## BaGeTeO6 [P-31c]
r2SCAN meta-GGA results
rms displacement at 298 K (Ba, c): 0.075 Å
rms displacement at 298 K (Ba, perpendicular to c): 0.099 Å
rms displacement at 298 K (Ge, c): 0.081 Å
rms displacement at 298 K (Ge, perpendicular to c): 0.063 Å
rms displacement at 298 K (Te, c): 0.076 Å
rms displacement at 298 K (Te, perpendicular to c): 0.060 Å

## AgBO2 [C2/c]
HSE06 hybrid DFT results
electronic permittivity: 3.31
refractive index: 1.82
birefringence: 0.071
reflectance below the gap: 0.085
electronic polarisability: 4.97 Å³ per formula unit

## Ca3Al2Si3O12 [Ia-3d]
r2SCAN meta-GGA results
mean phonon frequency (Ca): 254 cm-1
mean phonon frequency (Al): 401 cm-1
mean phonon frequency (Si): 584 cm-1
mean phonon frequency (O): 518 cm-1

## LaHICl [P63mc], at 300 K
r2SCAN+rVV10 results
median speed (heat carriers along the best direction): 1.6 km/s
median lifetime (heat carriers along the best direction): 15 ps

## tetragonal Fe₃O₆Rb₅ [I-42d, tetragonal]
r2SCAN+U and HSE06 results
strongest infrared line: 608 cm-1
strongest infrared line's intensity: 1661 km/mol
total infrared intensity: 5948 km/mol
highest polar longitudinal frequency: 722 cm-1

## MnInAlS4 [I-4], at 300 K
r2SCAN meta-GGA results
lattice thermal conductivity (a): 7.4 W/(m K)
lattice thermal conductivity (b): 7.4 W/(m K)
lattice thermal conductivity (c): 8.5 W/(m K)

## tetragonal Cs₂Cu₂Se₄Ti [P4₂/mcm, tetragonal], for T = 300 K
r2SCAN+rVV10 results
cubic forces at classical thermal displacements percent of harmonic: 22
four phonon percent of heat carrying phonons scattering: 13
tunnelling percent of conductivity: 6

## rhombohedral HfS₂ [R-3m, rhombohedral], for T = 300 K
r2SCAN+rVV10 results
lattice thermal conductivity: 10 W/(m K)
isotopically pure lattice thermal conductivity: 10 W/(m K)
lattice thermal conductivity in 100 nm grains: 5.9 W/(m K)
lattice thermal diffusivity: 6.3 mm²/s
isochoric heat capacity: 1.65 MJ/(m³ K)
heat capacity weighted anharmonic linewidth percent of frequency: 2.9

## monoclinic N₂O₃Ti₃ [Cm, monoclinic], for T = 600 K
r2SCAN meta-GGA results
lattice thermal conductivity (a): 4.1 W/(m K)
lattice thermal conductivity (b): 5.3 W/(m K)
lattice thermal conductivity (c): 5.3 W/(m K)

## CdInSbSe [R3m]
HSE06 + SOC results
undoped conductivity over relaxation time (300 K): 0.017 ×10¹⁸ per Ω m s
undoped conductivity over relaxation time (600 K): 0.27 ×10¹⁸ per Ω m s
undoped conductivity over relaxation time (900 K): 0.84 ×10¹⁸ per Ω m s

## RbZn2(BO3)Br2 [R32]
r2SCAN meta-GGA results
remark: without LO-TO splitting
top optical phonon: 1257 cm-1

## cubic Ba₂InO₆Sb [Fm-3m, cubic], for T = 600 K
r2SCAN meta-GGA results
frequency below which heat is carried (50%): 84 cm-1
frequency below which heat is carried (90%): 388 cm-1